DFT results

Compound, Case, Functional, Remark, Result
clean Ge(001)-2×1, "reaction AsH3(g) → AsH2* + H* (dissociative adsorption; AsH2 goes to the Ga atom and H to the Ge atom) at the two atoms of one dimer (bare Ge and bare Ga), 2.56 nm² cell", transition-state theory on rev-vdW-DF2//r²SCAN+rVV10, r2SCAN+rVV10 missed its lab check on barriers; a higher saddle may lie on the way; the adsorbed state is at another site, log10 of the rate constant in s⁻¹ from the adsorbed state at 300 °C 7.2; log10 of the rate constant in s⁻¹ from the adsorbed state at 400 °C 8.0; log10 of the rate constant in s⁻¹ from the adsorbed state at 500 °C 8.6
otherwise H-covered Si(001)-2×1, "reaction SiH2Cl2(g) → SiH2Cl* + Cl* (dissociative adsorption; SiH2Cl goes to the C atom and Cl to the Si atom) at the two atoms of one dimer (bare Si and bare C), 2.36 nm² cell", transition-state theory on ωB97M-V//r²SCAN+rVV10 with a CCSD(T) cluster correction, r2SCAN+rVV10 missed its lab check on barriers, log10 of the rate constant in s⁻¹ from the adsorbed state at 800 °C 11.1; log10 of the rate constant in s⁻¹ from the adsorbed state at 1000 °C 11.2
clean Si(001)-2×1, "reaction SiH3CH3(g) → SiH2CH3* + H* (dissociative adsorption; SiH2CH3 goes to the Sb atom and H to the Si atom) at the two atoms of one dimer (bare Si and bare Sb), 2.36 nm² cell", transition-state theory on r²SCAN+rVV10, this method missed its lab check on barriers, log10 of the rate constant in s⁻¹ from the adsorbed state at 800 °C 9.1; log10 of the rate constant in s⁻¹ from the adsorbed state at 1000 °C 9.6
amorphous SiO2 with 4.1 OH/nm², "reaction O-H* + O-Si(OEt)3* → (O)2Si(OEt)2* + EtOH (later ligand exchange; following O-H* + Si(OEt)4 → O-Si(OEt)3* + EtOH; the grafted Si is bonded to one O of the surface), 1.45 nm² cell", transition-state theory on rev-vdW-DF2//r²SCAN+rVV10, r2SCAN+rVV10 missed its lab check on barriers; one patch of a glass that a learned potential made, "log10 of the rate coefficient for crossing the barrier, in s⁻¹, at 100 °C -2.2; log10 of the rate coefficient for crossing the barrier, in s⁻¹, at 200 °C 0.7; log10 of the rate coefficient for crossing the barrier, in s⁻¹, at 300 °C 2.6; log10 of the rate coefficient for crossing the barrier, in s⁻¹, at 400 °C 4.0"
otherwise clean Si0.75Ge0.25(001)-2x1, "reaction Cl* + H* → HCl(g) (recombinative desorption) at the two atoms of one dimer (Si-Cl and Si-H), 2.41 nm² cell", transition-state theory on RPBE//r²SCAN+rVV10, r2SCAN+rVV10 missed its lab check on barriers; a higher saddle may lie on the way; one random arrangement of the alloy; the products lie above the transition state; the saddle may be that of another motion; the surface rearranged as it relaxed, "log10 of the rate coefficient for crossing the barrier, in s⁻¹, at 400 °C -2.6; log10 of the rate coefficient for crossing the barrier, in s⁻¹, at 600 °C 1.3; log10 of the rate coefficient for crossing the barrier, in s⁻¹, at 800 °C 3.8; log10 of the rate coefficient for crossing the barrier, in s⁻¹, at 1000 °C 5.5"
Ir(111) with a terrace O density of 8.8 per nm², "etch step *IrO + *O → IrO2(g) (the Ir is an adatom, and takes O from the terrace), 1.02 nm² cell", transition-state theory on RPBE//r²SCAN+rVV10, not checked against measurements; a higher saddle may lie on the way; the products lie above the transition state, log10 of the rate coefficient for barrier crossing in s⁻¹ at 25 °C 9.6; log10 of the rate coefficient for barrier crossing in s⁻¹ at 250 °C 11.0; log10 of the rate coefficient for barrier crossing in s⁻¹ at 600 °C 11.7
β-Si3N4(0001) with 6.0 NH2 and 6.0 NH per nm², "reaction N-H* + N-SiH(NMe2)2* → (N)2SiH(NMe2)* + HNMe2 (later ligand exchange; following N-H* + SiH(NMe2)3 → N-SiH(NMe2)2* + HNMe2; the grafted Si is bonded to one NH of the surface), 1.50 nm² cell", transition-state theory on RPBE//r²SCAN+rVV10, r2SCAN+rVV10 missed its lab check on barriers; a lower path may exist; may be largely strain, "log10 of the rate coefficient for crossing the barrier, in s⁻¹, at 100 °C -19.0; log10 of the rate coefficient for crossing the barrier, in s⁻¹, at 200 °C -12.4; log10 of the rate coefficient for crossing the barrier, in s⁻¹, at 300 °C -8.2; log10 of the rate coefficient for crossing the barrier, in s⁻¹, at 400 °C -5.2"
H-covered Si(001)-2×1, "reaction SiHCl(g) + H* → SiH2Cl* (insertion in a surface bond) at a surface Ge atom next to Si, 2.36 nm² cell", transition-state theory on rev-vdW-DF2//r²SCAN+rVV10, not checked against measurements; a lower path may exist, log10 of the rate constant in s⁻¹ from the adsorbed state at 1000 °C 11.6
clean Ge-terminated Si(001)-(2×1), "reaction Sb (adatom) + Ge (top layer) → Sb (top layer) + Ge (adatom) (an adatom's exchange into the top layer), 2.36 nm² cell", transition-state theory on RPBE//r²SCAN+rVV10, not checked against measurements, "log10 of the rate coefficient for crossing the barrier, in s⁻¹, at 400 °C 7.3; log10 of the rate coefficient for crossing the barrier, in s⁻¹, at 600 °C 8.6; log10 of the rate coefficient for crossing the barrier, in s⁻¹, at 800 °C 9.4; log10 of the rate coefficient for crossing the barrier, in s⁻¹, at 1000 °C 10.0"
otherwise H-saturated Si(110), "reaction SbH3(g) → SbH2* + H* (dissociative adsorption) at two bonded surface atoms (bare Si and bare Si), 1.25 nm² cell", transition-state theory on HSE06-D3(BJ)//r²SCAN+rVV10 with a CCSD(T) cluster correction, r2SCAN+rVV10 missed its lab check on barriers, log10 of the rate constant in s⁻¹ from the adsorbed state at 800 °C 11.3; log10 of the rate constant in s⁻¹ from the adsorbed state at 1000 °C 11.4
hydroxylated cubic bixbyite In2O3(111) with 3.4 bridging OH groups per nm², "reaction O-GaMe2* + H2O → O-GaMe(OH)* + CH4 (co-reactant's ligand exchange; following O-H* + GaMe3 → O-GaMe2* + CH4; the grafted Ga is bonded to one O and one OH of the surface), 1.78 nm² cell", transition-state theory on r²SCAN+rVV10, this method missed its lab check on barriers; the barrier may be largely the molecule's release from another site, log10 of the rate constant in s⁻¹ from the adsorbed state at 400 °C 3.4
HfF4(100), "ligand transfer F* + Al(CH3)3 → CH3* + AlF(CH3)2, which hands CH3 to a top Hf atom (originally bonded to 6 F), 1.52 nm² cell", transition-state theory on rev-vdW-DF2//r²SCAN+rVV10, r2SCAN+rVV10 missed its lab check on barriers; a higher saddle may lie on the way; the products lie above the transition state, log10 of the rate constant (s⁻¹) from the adsorbed state at 150 °C 11.0; log10 of the rate constant (s⁻¹) from the adsorbed state at 250 °C 11.4; log10 of the rate constant (s⁻¹) from the adsorbed state at 350 °C 11.6
otherwise H-covered Ge(001)-2×1, "reaction GeH3* + H* → GeH2* + H2(g) (elimination from an adsorbed fragment; the group's H leaves with the other site's H) at the two atoms of one dimer (Ge-GeH3 and Ge-H), 2.56 nm² cell", transition-state theory on HSE06-D3(BJ)//r²SCAN+rVV10 with a ωB97M-V cluster correction, "not checked against measurements; a lower path may exist; may be too high, as the path was followed without spin", "log10 of the rate coefficient for crossing the barrier, in s⁻¹, at 300 °C -5.4; log10 of the rate coefficient for crossing the barrier, in s⁻¹, at 400 °C -2.5; log10 of the rate coefficient for crossing the barrier, in s⁻¹, at 500 °C -0.3"
"hydroxylated m-HfO2(-111) (2.3 terminal OH nm⁻², 2.3 bridging OH nm⁻²)", "reaction O-H* + Hf(OiPr)4 → O-Hf(OiPr)3* + iPrOH (first ligand exchange), 1.31 nm² cell", transition-state theory on r²SCAN+rVV10, this method missed its lab check on barriers; the products lie above the transition state, log10 of the rate constant in s⁻¹ from the adsorbed state at 100 °C 5.5; log10 of the rate constant in s⁻¹ from the adsorbed state at 200 °C 7.1; log10 of the rate constant in s⁻¹ from the adsorbed state at 300 °C 8.0; log10 of the rate constant in s⁻¹ from the adsorbed state at 400 °C 8.7
"hydroxylated α-Al2O3(0001), with 15.3 bridging OH per nm²", "reaction O-H* + HfI4 → O-HfI3* + HI (first ligand exchange), 1.37 nm² cell", transition-state theory on rev-vdW-DF2//r²SCAN+rVV10, r2SCAN+rVV10 missed its lab check on barriers; a lower path may exist; a more strongly bound state lies off this path, log10 of the rate constant in s⁻¹ from the adsorbed state at 100 °C 1.7; log10 of the rate constant in s⁻¹ from the adsorbed state at 200 °C 4.2; log10 of the rate constant in s⁻¹ from the adsorbed state at 300 °C 5.9; log10 of the rate constant in s⁻¹ from the adsorbed state at 400 °C 7.0
uncovered GaN (10-10) crystal face, "etch step Br2(g) → Br (on 1 Ga) + Br (on 1 N) (Br2 breaking its Br-Br bond), 0.99 nm² cell", transition-state theory on r²SCAN+rVV10, not checked against measurements; a lower path may exist, log10 of the rate constant in s⁻¹ for reaction from the adsorbed state at 25 °C 10.8; log10 of the rate constant in s⁻¹ for reaction from the adsorbed state at 250 °C 11.4; log10 of the rate constant in s⁻¹ for reaction from the adsorbed state at 600 °C 11.7
bare TiN(100), "reaction MoO2Cl* → MoO2* + Cl* (further dissociation; following MoO2Cl2 → MoO2Cl* + Cl*; the grafted Mo is bonded to one N and one Ti of the surface), 1.16 nm² cell", transition-state theory on RPBE//r²SCAN+rVV10, not checked against measurements; other bonds change too, "log10 of the rate coefficient for crossing the barrier, in s⁻¹, at 100 °C -2.9; log10 of the rate coefficient for crossing the barrier, in s⁻¹, at 200 °C 0.5; log10 of the rate coefficient for crossing the barrier, in s⁻¹, at 300 °C 2.7; log10 of the rate coefficient for crossing the barrier, in s⁻¹, at 400 °C 4.2"
"otherwise clean Ge(001)-2×1, with one Sn atom as the first atom's partner in its dimer", "reaction Cl* + H* → HCl(g) (recombinative desorption) at neighbouring atoms of two dimers in one row (Ge-Cl and Ge-H), 2.56 nm² cell", transition-state theory on HSE06-D3(BJ)//r²SCAN+rVV10, r2SCAN+rVV10 missed its lab check on barriers; the products lie above the transition state, "log10 of the rate coefficient for crossing the barrier, in s⁻¹, at 300 °C 0.9; log10 of the rate coefficient for crossing the barrier, in s⁻¹, at 400 °C 2.7; log10 of the rate coefficient for crossing the barrier, in s⁻¹, at 500 °C 4.0"
amorphous InGaZnO4 with 6.9 OH per nm², "reaction O-H* + SiHCl3 → O-SiHCl2* + HCl (first ligand exchange), 1.16 nm² cell", transition-state theory on rev-vdW-DF2//r²SCAN+rVV10, r2SCAN+rVV10 missed its lab check on barriers; a higher saddle may lie on the way; one patch of a glass that a learned potential made; other bonds change too, log10 of the rate constant (s⁻¹) for reaction from the adsorbed state at 100 °C 8.9; log10 of the rate constant (s⁻¹) for reaction from the adsorbed state at 200 °C 9.8; log10 of the rate constant (s⁻¹) for reaction from the adsorbed state at 300 °C 10.3; log10 of the rate constant (s⁻¹) for reaction from the adsorbed state at 400 °C 10.7
Nb(110) with 3.3 F per nm² on its terrace, "etch step *NbO + *F → NbOF(g) (the Nb is an adatom, and takes F from the terrace), 1.23 nm² cell", transition-state theory on RPBE//r²SCAN+rVV10, not checked against measurements; its electronic state is in doubt; the products lie above the transition state, log10 of the rate coefficient for barrier crossing in s⁻¹ at 25 °C 4.8; log10 of the rate coefficient for barrier crossing in s⁻¹ at 250 °C 8.4; log10 of the rate coefficient for barrier crossing in s⁻¹ at 600 °C 10.3
Co(0001) with a terrace Cl density of 1.2 per nm², "etch step *Co + *Cl → CoCl(g) (the Co is an adatom, and takes Cl from the terrace), 0.84 nm² cell", transition-state theory on r²SCAN+rVV10, not checked against measurements; the products lie above the transition state, log10 of the rate coefficient for barrier crossing in s⁻¹ at 25 °C 8.2; log10 of the rate coefficient for barrier crossing in s⁻¹ at 250 °C 10.2; log10 of the rate coefficient for barrier crossing in s⁻¹ at 600 °C 11.3
GaF3(01-12) at its sixfold site, "ligand transfer F* + AlCl(CH3)2 → Cl* + AlF(CH3)2, which hands Cl to a top Ga atom (originally bonded to 6 F), 2.01 nm² cell", transition-state theory on ωB97M-V//r²SCAN+rVV10, r2SCAN+rVV10 missed its lab check on barriers; a higher saddle may lie on the way; a lower path may exist; the products lie above the transition state, "log10 of the rate constant of crossing the barrier in s⁻¹ from the start of the path, 150 °C 0.9; log10 of the rate constant of crossing the barrier in s⁻¹ from the start of the path, 250 °C 3.1; log10 of the rate constant of crossing the barrier in s⁻¹ from the start of the path, 350 °C 4.6"
unpassivated W(110) surface, "reaction H2O → OH* + H* (dissociative adsorption), 1.13 nm² cell", transition-state theory on rev-vdW-DF2//r²SCAN+rVV10, r2SCAN+rVV10 missed its lab check on barriers, log10 of the rate constant in s⁻¹ from the adsorbed state at 100 °C 8.4; log10 of the rate constant in s⁻¹ from the adsorbed state at 200 °C 9.2; log10 of the rate constant in s⁻¹ from the adsorbed state at 300 °C 9.7; log10 of the rate constant in s⁻¹ from the adsorbed state at 400 °C 10.1
hydroxylated rutile SnO2(110) with 4.7 terminal OH and 4.7 bridging OH per nm², "reaction O-H* + ZnCl2 → O-ZnCl* + HCl (first ligand exchange), 1.29 nm² cell", transition-state theory on r²SCAN+rVV10, this method missed its lab check on barriers; a higher saddle may lie on the way; sensitive to the slab's thickness; the products lie above the transition state, log10 of the rate constant in s⁻¹ from the adsorbed state at 100 °C -2.1; log10 of the rate constant in s⁻¹ from the adsorbed state at 200 °C 1.0; log10 of the rate constant in s⁻¹ from the adsorbed state at 300 °C 3.0; log10 of the rate constant in s⁻¹ from the adsorbed state at 400 °C 4.4